Simulation summary

formula; case; functional; remark; nearest-neighbour distance dNN of Mn (neighbour: S), charge +1 [Å]; Mn off-site displacement, q = +1 [Å]; nearest-neighbour distance dNN of Mn (neighbour: S), charge 0 [Å]; Mn off-site displacement, q = 0 [Å]; nearest-neighbour distance dNN of Mn (neighbour: S), charge -1 [Å]; Mn off-site displacement, q = -1 [Å]
stibnite Sb2S3; Mn_Sb center, 4c Wyckoff site, 5 S neighbors, mean distance 2.70 Å; r2SCAN+rVV10; this charge state isn't settled; 2.21; 0.52; 2.41; 0.44; 2.40; 0.44